free-standing (101) slab of polar orthorhombic (Pca21) Hf₀.₅Zr₀.₅O₂ with 5 cation layers, polar axis c, Hf and Zr in alternate planes, bare | r²SCAN+rVV10 (remark: not checked against measurements; it may have no barrier to the lower form; only metastable) | distance between cation planes 1 and 2, counting from the positively polarised side: 1.343 angstrom | distance between cation planes 2 and 3, counting from the positively polarised side: 2.075 angstrom | distance between cation planes 3 and 4, counting from the positively polarised side: 1.845 angstrom | distance between cation planes 4 and 5, counting from the positively polarised side: 1.602 angstrom
free-standing (010) slab of monoclinic (P21/c) ZrO₂ with 6 cation layers, with 2 × (O replaced by 2 F) on each face per 27 Å² cell | r²SCAN+rVV10 (remark: not checked against measurements) | out-of-plane distance between metal-ion layers 1 and 2, numbered from each free surface and averaged over the two: 2.636 angstrom | out-of-plane distance between metal-ion layers 2 and 3, numbered from each free surface and averaged over the two: 2.619 angstrom | out-of-plane distance between metal-ion layers 3 and 4, numbered from each free surface and averaged over the two: 2.618 angstrom
free-standing (-101) slab of monoclinic (P21/c) HfO₂ with 6 cation layers, bare | r²SCAN+rVV10 (remark: not checked against measurements) | out-of-plane distance between metal-ion layers 1 and 2, numbered from each free surface and averaged over the two: 1.714 angstrom | out-of-plane distance between metal-ion layers 2 and 3, numbered from each free surface and averaged over the two: 1.813 angstrom | out-of-plane distance between metal-ion layers 3 and 4, numbered from each free surface and averaged over the two: 2.035 angstrom
I41/amd TiO₂ (anatase) as a freestanding (112) slab 6 cation layers thick, at +2% biaxial strain, bare | r²SCAN+rVV10 (remark: not checked against measurements) | out-of-plane distance between metal-ion layers 1 and 2, numbered from each free surface and averaged over the two: 2.225 angstrom | out-of-plane distance between metal-ion layers 2 and 3, numbered from each free surface and averaged over the two: 2.271 angstrom | out-of-plane distance between metal-ion layers 3 and 4, numbered from each free surface and averaged over the two: 2.265 angstrom
unsupported ultrathin film of alpha-phase Al₂O₃ (corundum, R-3c) consisting of 12 cation layers parallel to (10-10), indexed on a 4.8 × 4.8 × 13.0 Å cell, at +2% biaxial strain, bare | r²SCAN+rVV10 (remark: not checked against measurements) | out-of-plane distance between metal-ion layers 1 and 2, numbered from each free surface and averaged over the two: 0.925 angstrom | out-of-plane distance between metal-ion layers 2 and 3, numbered from each free surface and averaged over the two: 1.579 angstrom | out-of-plane distance between metal-ion layers 3 and 4, numbered from each free surface and averaged over the two: 1.276 angstrom | out-of-plane distance between metal-ion layers 4 and 5, numbered from each free surface and averaged over the two: 1.389 angstrom | out-of-plane distance between metal-ion layers 5 and 6, numbered from each free surface and averaged over the two: 1.337 angstrom | out-of-plane distance between metal-ion layers 6 and 7, numbered from each free surface and averaged over the two: 1.370 angstrom